Calculated properties

YGe (yttrium germanide) (space group #62); r2SCAN; formation energy -0.98 eV/atom
CsCl-type LaIn; r2SCAN; density 6.80 g/cm³; cohesive energy 3.81 eV/atom; states at Fermi level 0.42 per eV per atom
AlSbTe (space group #62); r2SCAN; static dielectric constant 11.3
Ni<sub>2</sub>MnO<sub>4</sub> (nickel manganese oxide) (space group #65); PET-OMat, Reuss's bound at 300 K, on a structure that the potential relaxed and DFT didn't; Reuss bulk modulus at 300 K by a learned potential 128.8 GPa